W substituting for Si at the (112)[1-10] symmetric tilt grain boundary in C11b WSi2 (substituting on the most compressed Si site, one antisite atom per 0.82 nm²) was studied in r2SCAN (remark: not checked against measurements), where its segregation energy from a substitutional site in bulk WSi2 (negative if bound) equals -0.64 eV.